Calculations on the (10-1) facet of Zn3Al2Te6 (#5) with r²SCAN+rVV10 yield a γ_surf of 0.5 J m-2.